Relaxed structures from a DFT study of Pd on Ga's site in GaAlAs2 (P-4m2)

They can include metastable forms and reference structures, such as a clean host or a free molecule. Learned potentials proposed many of the starting structures, and made any amorphous part.

A periodic cell (Al12As24Ga11Pd, charge -1), relaxed in r2SCAN:
48
Lattice="-4.0142 -8.0284 -5.6691 4.0142 -8.0284 5.6691 -8.0284 4.0142 5.6691" pbc="T T T"
Al -6.062 -5.997 -2.792
Al -2.017 -6.019 -2.816
As -2.013 -12.078 -1.432
As -6.041 -8.014 -1.397
As -1.99 -8.026 -1.402
As -6.007 -3.98 -1.404
As -1.999 -3.969 -1.435
Pd -0.004 -16.048 0.006
Ga -0.022 -12.162 0.011
Ga -4.012 -8.027 0
Ga -8.052 -4.021 -0.041
Ga -3.996 -3.986 0.003
As 0.008 -10.072 1.402
As -4.021 -10.042 1.408
As -8.018 -6.019 1.42
As -4.021 -6.015 1.415
As -0.024 -5.964 1.374
As -8.042 -2.02 1.422
As -4 -1.975 1.411
As -0.055 -14.143 1.524
As 0.077 -1.913 1.497
Al -6.019 -10.116 2.843
Al -2.005 -10.034 2.816
Al -6.027 -6.048 2.84
Al -2.011 -6.013 2.819
Al 1.958 -6.044 2.8
Al -6.019 -2.002 2.82
Al -1.981 -1.965 2.829
Al -9.985 -6.031 2.88
As -6.019 -12.112 4.237
As -6.045 -8.079 4.238
As -2.034 -8.026 4.225
As 2.011 -7.99 4.218
As -6.019 -4.021 4.231
As -2.006 -4.004 4.222
As -6.008 0.013 4.23
Ga 0.026 -8.022 5.589
Ga -4.035 -8.047 5.656
Ga -8.017 -4.007 5.669
Ga -4.007 -4.021 5.659
Ga 0 -4.025 5.657
Ga -4.026 -0.017 5.695
Ga -8.013 0.117 5.655
As -4.008 -6.035 7.073
As 0.016 -6.044 7.052
As -4.025 -2.03 7.1
Al -6.015 -5.967 8.491
Al -1.967 -6.011 8.46

A periodic cell (Al12As24Ga11Pd, charge -1, atomic moments summing to 1.3 μB), relaxed in r2SCAN:
48
Lattice="-4.0142 -8.0284 -5.6691 4.0142 -8.0284 5.6691 -8.0284 4.0142 5.6691" pbc="T T T"
Al -2.002 -10.058 -2.793
Al -5.995 -6.007 -2.822
Al -1.996 -5.989 -2.791
As -1.992 -12.083 -1.417
As -6.025 -8.024 -1.419
As -1.992 -8.024 -1.416
As -6.041 -3.999 -1.406
As -2.003 -3.973 -1.404
Ga 0.002 -12.119 0.023
Ga -4.007 -8.025 -0.006
Ga -8.099 -4.006 -0.022
Ga -4.017 -3.995 0.01
Ga -0.003 -3.937 0.028
As -0.005 -10.062 1.391
As -4.01 -10.039 1.405
As -8.046 -6.015 1.419
As -4.019 -6.019 1.422
As -0.011 -5.999 1.394
As -8.038 -2.005 1.423
As -3.996 -1.989 1.427
As 0.038 -14.072 1.496
As 0.034 -1.978 1.492
Al -6.022 -10.056 2.813
Al -2.002 -10.042 2.823
Al -6.036 -6.026 2.828
Al -2.003 -6.023 2.828
Al -6.019 -1.993 2.823
Al -1.98 -2.013 2.848
As -6.083 -12.046 4.214
As -6.033 -8.046 4.227
As -1.996 -8.036 4.23
As 2.035 -8.036 4.152
As -6.024 -4.011 4.233
As -6.036 0.015 4.238
As -2.009 -4.028 4.251
Ga -4.014 -8.044 5.643
Ga 0.067 -8.036 5.62
Pd 3.964 -8.022 5.678
Ga -8.026 -4.011 5.67
Ga -4.017 -4.024 5.667
Ga 0.012 -4.034 5.666
Ga -4.024 0.008 5.661
As -4.015 -6.042 7.067
As 0.026 -6.04 7.083
As -4.021 -2.005 7.07
Al -6.033 -6.02 8.467
Al -1.997 -6.011 8.479
Al -6.038 -2.02 8.471

A periodic cell (Al12As24Ga11Pd, charge +1), relaxed in r2SCAN:
48
Lattice="-4.0142 -8.0284 -5.6691 4.0142 -8.0284 5.6691 -8.0284 4.0142 5.6691" pbc="T T T"
Al -6.04 -6.063 -2.89
As -5.92 -4.032 -1.485
As -1.992 -4.037 -1.479
As -2.06 -12.019 -1.444
As -6.02 -8.041 -1.438
As -2.022 -8.039 -1.441
Ga -7.994 -8.055 0.035
Ga -4.02 -8.032 -0.011
Ga -7.846 -4.04 0.004
Ga -3.963 -4.025 -0.03
As -0.021 -14.105 1.324
As 0.007 -1.971 1.314
As -4.037 -10.04 1.427
As -0.014 -10.022 1.44
As -7.976 -6.035 1.427
As -4.01 -6.021 1.398
As -0.002 -6.026 1.422
As -7.985 -2.021 1.42
As -4.034 -2.016 1.387
Al -2.031 -10.027 2.829
Al -10.024 -5.994 2.765
Al -5.988 -6.023 2.844
Al -2.023 -6.01 2.817
Al -10.03 -2.056 2.759
Al -5.997 -2.024 2.843
Al -2.013 -1.977 2.768
Al -6.015 -10.047 2.898
Al 1.998 -10.007 2.864
Al 1.993 -6.026 2.862
As -2.107 -8.013 4.234
As -2.016 -3.992 4.206
As -6.025 -8.017 4.272
As -6.005 -4.02 4.256
As -5.968 -0.021 4.254
As -5.872 -12.045 4.391
As 1.862 -8.014 4.379
Ga -8.062 -8.003 5.61
Ga -8.029 -4.018 5.629
Ga -8.004 -0.023 5.589
Ga -4.05 -8.011 5.719
Ga -0.165 -8.02 5.68
Ga -3.999 -4.003 5.679
Ga -0.041 -3.999 5.662
As -4.013 -5.99 7.137
As -0.051 -5.998 7.095
As -4.007 -2.034 7.145
Al -2.016 -6.005 8.568
Pd -4.008 -4.014 11.152

A periodic cell (Al12As24Ga11Pd, charge +1, atomic moments summing to 1.2 μB), relaxed in r2SCAN:
48
Lattice="-4.0142 -8.0284 -5.6691 4.0142 -8.0284 5.6691 -8.0284 4.0142 5.6691" pbc="T T T"
Pd -4.008 -8.027 -5.646
Al -6.055 -6.029 -2.819
As -2.015 -12.051 -1.422
As -6.028 -8.027 -1.409
As -2.009 -8.029 -1.408
As -6.018 -4.005 -1.422
As -2.022 -4.003 -1.43
Ga -4.018 -8.024 0.004
Ga -8.025 -4.024 0.005
Ga -4.018 -4.012 0.004
As -4.014 -10.04 1.416
As 0.005 -10.043 1.426
As -8.023 -6.027 1.421
As -4.013 -6.02 1.417
As 0.003 -6.012 1.42
As -8.022 -2.005 1.414
As -4.019 -2.002 1.416
As -0.013 -14.061 1.461
As 0 -2.001 1.454
Al -6.026 -10.036 2.816
Al -2.01 -10.04 2.825
Al -10.011 -6.011 2.842
Al -6.017 -6.022 2.827
Al -2.008 -6.016 2.824
Al -10.012 -2.021 2.835
Al -6.022 -2.011 2.825
Al -2.032 -1.994 2.844
As -6.013 -8.038 4.235
As -2.004 -8.029 4.229
As -6.018 -4.016 4.236
As -2.001 -4.019 4.237
As -6.016 0.003 4.235
As -6.025 -12.047 4.253
As 2.015 -8.025 4.258
Ga -8.021 -8.049 5.631
Ga -8.017 -4.011 5.647
Ga -8.027 0.017 5.623
Ga -4.007 -8.035 5.654
Ga -0.004 -8.032 5.666
Ga -4.009 -4.01 5.653
Ga -0.005 -4.011 5.666
Ga -4.021 -0.001 5.671
As -4.012 -6.022 7.067
As -0.009 -6.016 7.085
As -4.014 -2.015 7.08
Al -6.001 -6.027 8.482
Al -2.02 -6.03 8.483
Al -6.009 -1.996 8.486

A periodic cell (Al12As24Ga11Pd, charge +3), relaxed in r2SCAN:
48
Lattice="-4.0142 -8.0284 -5.6691 4.0142 -8.0284 5.6691 -8.0284 4.0142 5.6691" pbc="T T T"
Pd -3.996 -8.042 -5.581
Al -6.07 -6.048 -2.83
As -2.022 -12.041 -1.402
As -6.004 -8.052 -1.432
As -2.019 -8.055 -1.422
As -6.042 -4.024 -1.425
As -2.042 -4.044 -1.441
Ga -4.015 -8.041 0.002
Ga -4.031 -4.048 -0.003
Ga -8.028 -4.04 0.053
As -0.033 -13.999 1.387
As -4.026 -10.052 1.44
As -8.017 -6.062 1.413
As 0.019 -6.064 1.444
As -4.004 -6.04 1.411
As -0.003 -2.106 1.372
As -8.025 -2.002 1.411
As -4.016 -2.033 1.406
As 0.012 -10.015 1.462
Al -2.015 -10.052 2.832
Al -6.057 -10.004 2.82
Al -10.016 -6.026 2.808
Al -6.001 -6.024 2.812
Al -2.001 -6.025 2.818
Al -10.024 -2.059 2.801
Al -6.018 -2.046 2.807
Al -2.032 -2.016 2.815
As -5.993 -8.022 4.241
As -1.975 -8.035 4.226
As -6.017 -4.03 4.228
As -1.991 -4.025 4.228
As -6.015 -0.036 4.221
As -6.085 -12.055 4.281
As 2.08 -8.027 4.306
Ga -8.007 -7.957 5.6
Ga -8.012 -4.03 5.623
Ga -4.01 -4.004 5.631
Ga -8.031 -0.109 5.578
Ga -4.011 -0.016 5.634
Ga -3.979 -8.036 5.651
Ga -0.011 -8.039 5.725
Ga -0.019 -4.001 5.669
As -4.012 -6.013 7.047
As -0.029 -5.997 7.101
As -4.008 -2.017 7.063
Al -5.969 -6.067 8.485
Al -2.063 -6.073 8.485
Al -5.973 -1.967 8.486

A periodic cell (Al12As24Ga11Pd, charge -3), relaxed in r2SCAN:
48
Lattice="-4.0142 -8.0284 -5.6691 4.0142 -8.0284 5.6691 -8.0284 4.0142 5.6691" pbc="T T T"
Al -2.06 -10.095 -2.856
Al -5.953 -5.997 -2.874
Al -2.059 -5.982 -2.845
As -6.018 -8.033 -1.457
As -1.998 -8.037 -1.475
As -2.002 -12.097 -1.434
As -5.99 -4.004 -1.419
As -1.963 -3.999 -1.412
Ga -8.04 -3.999 -0.058
Ga -3.996 -8.029 -0.043
Ga -0.025 -8.048 -0.014
Ga -3.978 -3.994 -0.015
Ga -0.04 -12.12 0.065
Ga 0.007 -3.982 0.076
As 0.021 -14.103 1.411
As -0.014 -10.052 1.388
As -4.016 -10.033 1.379
As -0.015 -6.051 1.399
As -8.041 -6.018 1.409
As -4.024 -6.026 1.406
As -8.042 -2.015 1.431
As -3.998 -1.997 1.417
As 0.01 -1.993 1.414
Al -2.012 -10.042 2.815
Al 1.967 -10.005 2.848
Al -6.041 -6.045 2.83
Al -2.015 -6.048 2.828
Al -6.014 -1.995 2.823
Al -1.946 -2.042 2.806
Al -5.993 -10.092 2.852
Al 1.971 -6.114 2.855
As -5.999 -12.048 4.234
As 2.042 -8.066 4.241
As -6.064 -8.049 4.246
As -2.056 -8.048 4.241
As -6.027 -4.021 4.235
As -2.029 -4.042 4.249
As -6.024 0.001 4.25
Ga 0.043 -8.045 5.576
Ga -4.055 -8.036 5.67
Ga 0.008 -4.057 5.658
Ga -4.021 -4.039 5.694
Ga -4.003 -0.014 5.663
As 0.024 -6.069 7.07
As -4.02 -6.042 7.118
As -4.017 -2.022 7.107
Al -1.962 -5.982 8.519
Pd -3.983 -4.034 11.288

A periodic cell (Al12As24Ga11Pd, charge -2, atomic moments summing to 0.7 μB), relaxed in r2SCAN:
48
Lattice="-4.0142 -8.0284 -5.6691 4.0142 -8.0284 5.6691 -8.0284 4.0142 5.6691" pbc="T T T"
Al -2.019 -10.067 -2.823
Al -5.995 -6.007 -2.837
Al -2.02 -5.998 -2.822
As -2.004 -12.089 -1.432
As -6.033 -8.025 -1.421
As -1.994 -8.031 -1.437
As -5.988 -3.999 -1.418
As -1.98 -3.984 -1.419
Ga -8.033 -4.008 -0.052
Ga -0.021 -12.143 0.034
Ga -4.003 -8.027 -0.02
Ga -0.01 -8.036 -0.001
Ga -3.987 -3.991 -0.002
Ga 0.009 -3.932 0.035
As -0.004 -10.068 1.392
As -4.008 -10.035 1.388
As -8.035 -6.014 1.417
As -4.024 -6.02 1.414
As -0.014 -6.006 1.392
As -8.035 -2.017 1.425
As -4.005 -1.988 1.421
As 0.011 -14.124 1.469
As 0.016 -1.952 1.47
Al -5.992 -10.096 2.836
Al -2.005 -10.039 2.818
Al 1.982 -9.999 2.834
Al 1.97 -6.085 2.836
Al -6.038 -6.042 2.837
Al -2.013 -6.03 2.824
Al -6.019 -1.996 2.829
Al -1.98 -2.012 2.834
As -5.991 -12.055 4.233
As -6.047 -8.062 4.238
As -2.049 -8.036 4.233
As 2.002 -8.043 4.232
As -6.025 -4.019 4.238
As -2.022 -4.03 4.245
As -6.019 0.013 4.244
Ga 0.019 -8.037 5.591
Ga -4.045 -8.039 5.667
Ga -4.018 -4.032 5.681
Ga 0.005 -4.042 5.659
Ga -4.018 -0.014 5.685
As 0.021 -6.056 7.067
As -4.014 -6.037 7.102
As -4.019 -2.026 7.106
Al -1.965 -5.985 8.499
Pd -4.004 -4.022 11.307

A periodic cell (Al12As24Ga11Pd, atomic moments summing to 0.6 μB), relaxed in r2SCAN:
48
Lattice="-4.0142 -8.0284 -5.6691 4.0142 -8.0284 5.6691 -8.0284 4.0142 5.6691" pbc="T T T"
Al -1.966 -10.038 -2.774
Al -6.038 -6.022 -2.8
As -1.999 -12.085 -1.423
As -6.036 -8.022 -1.392
As -1.991 -8.024 -1.386
As -6.042 -3.998 -1.407
As -2.017 -3.967 -1.415
Ga -4.015 -8.022 0.012
Ga -8.095 -4.016 -0.018
Ga -4.024 -3.996 0.013
Pd -0.056 0.006 0.029
As -0.001 -10.082 1.394
As -4.012 -10.045 1.409
As -8.037 -6.016 1.424
As -4.02 -6.015 1.424
As -0.01 -5.976 1.391
As -8.031 -2.007 1.416
As -4 -1.985 1.422
As 0.021 -14.112 1.533
As 0.04 -1.937 1.523
Al -6.03 -10.063 2.8
Al -2.003 -10.047 2.819
Al -6.031 -6.028 2.83
Al -2.004 -6.015 2.821
Al -6.02 -1.999 2.821
Al -9.996 -1.998 2.886
Al -2.008 -1.989 2.862
As -6.089 -12.058 4.225
As -6.021 -8.061 4.22
As -1.992 -8.034 4.218
As 2.034 -8.024 4.162
As -6.018 -4.013 4.231
As -1.997 -4.023 4.241
As -6.031 0.019 4.229
Ga -4.005 -8.049 5.636
Ga 0.054 -8.035 5.619
Ga -8.015 -8.135 5.656
Ga -8.01 -4.009 5.668
Ga -4.01 -4.02 5.652
Ga 0.01 -4.027 5.665
Ga -4.036 0.009 5.673
Ga -8.027 0.103 5.657
As -4.011 -6.04 7.051
As 0.018 -6.037 7.074
As -4.022 -2.012 7.063
Al -6.019 -6.02 8.451
Al -2.003 -6.018 8.46
Al -6.033 -2.008 8.451

A periodic cell (Al12As24Ga11Pd, atomic moments summing to 1.9 μB), relaxed in r2SCAN:
48
Lattice="-4.0142 -8.0284 -5.6691 4.0142 -8.0284 5.6691 -8.0284 4.0142 5.6691" pbc="T T T"
Pd -4.006 -8.025 -5.643
Al -6.026 -6.015 -2.838
As -2.01 -12.047 -1.421
As -6.02 -8.028 -1.434
As -2.008 -8.028 -1.434
As -6.022 -4.005 -1.423
As -2.006 -4.011 -1.423
Ga -4.012 -8.026 -0.01
Ga -8.033 -4.016 0.004
Ga -4.012 -4.01 -0.002
As -0.003 -14.014 1.431
As -4.014 -10.035 1.413
As 0.003 -10.027 1.427
As -8.026 -6.027 1.416
As -4.012 -6.021 1.412
As 0.004 -6.035 1.424
As -8.027 -2.005 1.418
As -4.016 -2.005 1.417
As -0.002 -2.044 1.426
Al -6.023 -10.034 2.83
Al -2.01 -10.034 2.83
Al -10.035 -6.027 2.826
Al -6.018 -6.02 2.826
Al -2.008 -6.022 2.83
Al -10.035 -2.002 2.826
Al -6.02 -2.01 2.826
Al -2.009 -2.012 2.829
As -6.022 -12.042 4.243
As -6.021 -8.026 4.236
As -2.011 -8.029 4.238
As -6.021 -4.015 4.236
As -2.011 -4.02 4.243
As -6.021 -0.006 4.236
As 2.018 -8.031 4.251
Ga -8.026 -8.018 5.658
Ga -4.016 -8.03 5.663
Ga 0.005 -8.031 5.665
Ga -8.028 -4.016 5.653
Ga -4.016 -4.015 5.668
Ga -0.003 -4.015 5.666
Ga -8.023 -0.014 5.659
Ga -4.014 -0.002 5.659
As -4.015 -6.023 7.081
As -0.005 -6.019 7.088
As -4.014 -2.008 7.083
Al -6.011 -6.024 8.503
Al -2.015 -6.024 8.502
Al -6.011 -2.007 8.505

A periodic cell (Al12As24Ga11Pd, charge +2, atomic moments summing to 0.6 μB), relaxed in r2SCAN:
48
Lattice="-4.0142 -8.0284 -5.6691 4.0142 -8.0284 5.6691 -8.0284 4.0142 5.6691" pbc="T T T"
Pd -4.011 -8.029 -5.659
Al -6.057 -6.045 -2.858
As -5.994 -4.019 -1.455
As -2.019 -4.029 -1.456
As -2.041 -12.028 -1.421
As -6.013 -8.04 -1.439
As -2.021 -8.038 -1.43
Ga -8.01 -8.041 -0.003
Ga -4.02 -8.03 -0.005
Ga -7.96 -4.035 0.019
Ga -4.007 -4.033 -0.021
As -0.019 -14.022 1.372
As -4.033 -10.038 1.435
As -7.998 -6.041 1.418
As -4.006 -6.026 1.404
As 0.008 -6.038 1.428
As 0.006 -2.053 1.363
As -8.005 -2.007 1.41
As -4.022 -2.022 1.393
As -0.003 -10.014 1.452
Al -2.026 -10.028 2.832
Al -10.013 -6.006 2.795
Al -5.995 -6.017 2.825
Al -2.011 -6.012 2.815
Al -10.019 -2.044 2.787
Al -6.006 -2.032 2.818
Al -2.026 -1.997 2.797
Al -6.041 -10.018 2.856
As -2.029 -8.015 4.235
As -6.015 -4.02 4.24
As -2.003 -4.008 4.22
As -5.991 -0.027 4.233
As -5.997 -12.047 4.326
As -6.007 -8.013 4.254
As 1.978 -8.011 4.324
Ga -8.034 -7.967 5.601
Ga -8.023 -4.02 5.626
Ga -8.015 -0.059 5.58
Ga -4.01 -8.018 5.681
Ga -0.068 -8.025 5.7
Ga -4.007 -4 5.651
Ga -0.03 -3.993 5.67
As -4.013 -5.997 7.086
As -0.04 -5.993 7.099
As -4.007 -2.019 7.096
Al -5.998 -6.024 8.502
Al -2.043 -6.039 8.521
Al -6.002 -1.979 8.499

A periodic cell (Al24As48Ga23Pd, charge -1, atomic moments summing to 1.3 μB), relaxed in r2SCAN:
96
Lattice="8.0284 0 -11.3381 4.0142 12.0426 -5.6691 8.0284 4.0142 11.3381" pbc="T T T"
Al 10.035 6.013 -14.16
Al 10.064 10.045 -14.195
As 10.035 8.035 -12.766
As 10.034 12.048 -12.766
As 14.037 12.044 -12.774
Ga 8.037 3.99 -11.273
Ga 8.034 8.039 -11.336
Ga 12.04 8.033 -11.342
Ga 12.037 12.045 -11.345
As 8.033 6.044 -9.91
As 12.043 6.023 -9.919
As 8.027 10.039 -9.918
As 12.04 10.039 -9.914
As 16.036 14.021 -9.946
As 8.074 2.05 -9.813
Al 6.057 2.033 -8.489
Al 10.044 2.056 -8.454
Al 6.025 6.026 -8.496
Al 10.038 6.031 -8.494
Al 10.031 10.044 -8.5
Al 14.053 10.034 -8.507
As 6.008 4.031 -7.064
As 6.009 8.033 -7.093
As 10.031 8.039 -7.084
As 14.05 8.027 -7.091
As 5.962 12.014 -7.088
As 10.026 12.047 -7.082
As 14.053 12.04 -7.09
As 10.066 4.053 -7.042
Ga 4.023 0.002 -5.667
Ga 8.029 4.024 -5.66
Ga 8.012 8.04 -5.669
Ga 12.04 8.029 -5.666
Ga 4.005 8.063 -5.653
Ga 7.973 12.047 -5.692
Ga 12.041 12.043 -5.67
Ga 16.07 12.038 -5.67
Ga 4.008 4.024 -5.65
Ga 12.061 4.031 -5.634
As 4.015 10.084 -4.29
As 16.068 14.049 -4.253
As 4.007 2.008 -4.238
As 8.025 2.007 -4.244
As 4.006 6.032 -4.241
As 8.027 6.032 -4.238
As 12.055 6.039 -4.226
As 8.018 10.046 -4.249
As 12.048 10.036 -4.242
As 16.063 10.024 -4.25
As 12.042 14.048 -4.242
Al 5.991 10.044 -2.859
Al 1.998 1.978 -2.813
Al 6.017 2.008 -2.83
Al 10.036 2.007 -2.836
Al 6.015 6.028 -2.83
Al 10.038 6.022 -2.827
Al 14.065 5.985 -2.812
Al 10.029 10.03 -2.844
Al 14.061 10.01 -2.828
Al 14.062 14.041 -2.843
As 14.069 3.94 -1.488
As 1.989 4.003 -1.411
As 6.014 4.018 -1.416
As 10.043 4.013 -1.416
As 6.02 8.038 -1.422
As 10.046 8.03 -1.414
As 14.079 8.007 -1.406
As 10.035 12.033 -1.43
As 14.057 12.03 -1.431
Ga 3.999 4.004 0.003
Ga 8.029 4.009 -0.003
Ga 12.101 4 -0.037
Pd 16.001 4.12 0.018
Ga 8.03 8.022 -0.003
Ga 12.065 8.008 0.005
Ga 8.01 12.024 -0.027
Ga 12.047 12.034 -0.012
As 4.001 2.003 1.428
As 8.036 6.015 1.423
As 12.075 5.998 1.42
As 8.033 10.028 1.417
As 12.049 10.026 1.415
As 12.04 14.034 1.406
Al 6.011 2.003 2.83
Al 6.024 6.019 2.834
Al 10.059 6.008 2.823
Al 10.042 10.022 2.833
Al 10.011 14.019 2.792
Al 14.042 14.058 2.833
As 6.023 4.013 4.248
As 10.045 4.004 4.242
As 10.039 8.014 4.244
As 10.039 12.028 4.235
Ga 8.035 4.007 5.663
Ga 8.031 8.011 5.671
As 8.031 6.009 7.093

A periodic cell (Al24As48Ga23Pd, charge +1, atomic moments summing to 1.3 μB), relaxed in r2SCAN:
96
Lattice="8.0284 0 -11.3381 4.0142 12.0426 -5.6691 8.0284 4.0142 11.3381" pbc="T T T"
As 10.045 8.034 -12.775
As 10.032 12.042 -12.748
As 14.059 12.043 -12.745
Ga 12.041 8.036 -11.342
Ga 12.045 12.041 -11.334
As 8.003 1.998 -9.897
As 8.029 6.007 -9.922
As 12.044 6.019 -9.933
As 8.034 10.025 -9.926
As 12.041 10.037 -9.918
As 16.057 14.056 -9.915
Al 10.04 1.99 -8.505
Al 10.042 6.015 -8.517
Al 10.036 10.029 -8.507
Al 14.051 10.036 -8.509
Al 14.05 14.048 -8.501
As 6.017 4.02 -7.087
As 10.022 4.011 -7.1
As 6.031 8.018 -7.1
As 10.033 8.02 -7.1
As 14.048 8.03 -7.099
As 6.025 12.004 -7.079
As 10.041 12.039 -7.1
As 14.05 12.04 -7.096
Ga 8.023 4.002 -5.668
Ga 12.04 4.007 -5.682
Ga 8.035 8.025 -5.675
Ga 12.042 8.029 -5.683
Ga 8.042 12.03 -5.658
Ga 12.046 12.045 -5.671
Ga 16.055 12.043 -5.676
As 8.031 6.017 -4.259
As 12.022 6.019 -4.268
As 12.048 10.034 -4.259
As 16.058 10.036 -4.257
As 12.042 14.051 -4.254
As 16.063 14.055 -4.261
As 4.006 2.002 -4.24
As 8.026 2 -4.243
As 4.017 6.037 -4.247
As 8.044 10.027 -4.247
As 4.059 10.056 -4.238
Al 14.038 6.041 -2.867
Al 6.016 2.01 -2.832
Al 6.03 6.023 -2.841
Al 10.031 6.025 -2.838
Al 6.063 10.038 -2.812
Al 10.051 10.032 -2.838
Al 14.052 10.038 -2.848
Al 18.058 10.039 -2.846
Al 10.038 14.048 -2.84
Al 14.052 14.055 -2.847
Al 18.059 14.076 -2.846
As 2.007 4.009 -1.43
As 6.016 4.018 -1.426
As 10.027 4.018 -1.431
As 14.044 4.045 -1.432
As 6.024 8.018 -1.414
As 10.037 8.031 -1.424
As 14.039 8.029 -1.432
As 10.039 12.04 -1.43
As 14.049 12.044 -1.438
Ga 4.012 4.007 -0.004
Ga 8.023 4.016 -0.001
Ga 12.032 4.023 -0.004
Pd 16.055 4.018 -0.003
Ga 8.039 8.028 0.003
Ga 12.036 8.03 -0.004
Ga 16.048 8.018 -0.028
Ga 8.047 12.042 0.007
Ga 12.044 12.04 -0.013
Ga 16.05 12.036 -0.022
As 4.013 1.999 1.416
As 8.023 6.019 1.418
As 12.036 6.024 1.416
As 8.033 10.035 1.422
As 12.038 10.038 1.413
As 12.043 14.05 1.406
Al 6.016 6.024 2.828
Al 10.03 6.024 2.829
Al 10.038 10.039 2.833
Al 14.042 10.027 2.82
Al 14.044 14.024 2.812
Al 10.049 14.059 2.829
Al 14.017 6.016 2.852
As 6.018 4.014 4.235
As 10.034 4.016 4.236
As 10.03 8.031 4.244
As 10.037 12.053 4.244
Ga 12.05 12.058 5.644
Ga 8.025 4.014 5.653
Ga 12.027 4.01 5.668
Ga 8.021 8.031 5.662
Ga 12.024 8.033 5.668
As 8.023 6.018 7.079
Al 10.009 6.014 8.505

A periodic cell (Al24As48Ga23Pd, charge -3), relaxed in r2SCAN:
96
Lattice="8.0284 0 -11.3381 4.0142 12.0426 -5.6691 8.0284 4.0142 11.3381" pbc="T T T"
Al 10.102 10.007 -14.208
As 10.029 8.018 -12.757
As 10.042 12.039 -12.799
As 14.032 12.035 -12.798
Ga 12.036 12.041 -11.368
Ga 8.048 8.03 -11.323
Ga 12.044 8.015 -11.349
Ga 8.07 12.043 -11.339
Ga 8.026 3.976 -11.248
As 8.028 1.976 -9.93
As 8.021 6.049 -9.901
As 12.036 6.016 -9.904
As 8.038 10.034 -9.932
As 12.057 10.03 -9.927
As 16.056 14.03 -9.931
Al 6.087 2.032 -8.533
Al 9.974 2.03 -8.534
Al 10.021 6.03 -8.49
Al 6.032 6.053 -8.475
Al 14.057 10.036 -8.5
Al 6.051 10.1 -8.474
Al 10.042 10.058 -8.521
As 6.012 4.031 -7.091
As 10.054 4.022 -7.079
As 14.052 8.027 -7.08
As 5.996 8.063 -7.08
As 10.023 8.056 -7.101
As 6.012 12.041 -7.077
As 10.079 12.047 -7.083
As 14.09 12.051 -7.089
Ga 4.034 4.013 -5.656
Ga 8.027 4.03 -5.683
Ga 12.021 8.035 -5.675
Ga 8.005 8.051 -5.673
Ga 7.998 12.046 -5.737
Ga 12.077 12.044 -5.676
Ga 16.099 12.051 -5.656
Ga 12.037 4.03 -5.641
Ga 4.015 8.067 -5.588
As 4.018 2.01 -4.259
As 8.03 2.01 -4.265
As 4.017 10.061 -4.267
As 4.006 5.994 -4.235
As 8.013 6.034 -4.244
As 12.046 6.051 -4.239
As 12.046 10.039 -4.239
As 16.061 10.031 -4.23
As 8.017 10.053 -4.249
As 12.046 14.047 -4.239
As 16.073 14.066 -4.247
Al 5.96 10.008 -2.871
Al 2.035 1.944 -2.799
Al 6.024 1.995 -2.848
Al 10.035 2.018 -2.848
Al 2.018 5.996 -2.806
Al 6.005 6.013 -2.821
Al 10.025 6.017 -2.838
Al 14.036 5.968 -2.79
Al 10.019 10.034 -2.838
Al 14.051 10.019 -2.81
Al 14.071 14.048 -2.837
As 1.974 3.988 -1.411
As 5.992 3.997 -1.417
As 9.999 4.014 -1.417
As 14.065 4.011 -1.41
As 6.043 8.022 -1.408
As 10.043 8.024 -1.413
As 14.073 8.014 -1.405
As 10.036 12.046 -1.419
As 14.055 12.043 -1.411
Ga 12.078 4.015 -0.071
Ga 3.978 3.996 0.004
Ga 8.001 4.007 -0.008
Ga 8.034 8.01 0.016
Ga 12.065 8.018 0.011
Ga 7.993 12.04 -0.029
Ga 12.046 12.059 0.022
As 4 1.99 1.424
As 8.04 6.004 1.444
As 12.063 6.004 1.421
As 8.034 10.036 1.422
As 12.051 10.037 1.436
As 12.045 14.055 1.452
Al 6.004 2.012 2.831
Al 6.019 6.015 2.845
Al 10.066 6.016 2.839
Al 10.04 10.051 2.852
Al 10.013 14.105 2.865
As 6.026 4.014 4.268
As 10.057 4.011 4.258
As 10.041 8.028 4.254
As 10.064 12.058 4.252
Ga 8.046 4.011 5.691
Ga 8.039 8.009 5.694
As 8.032 6.011 7.121
Pd 8.033 4.013 11.319
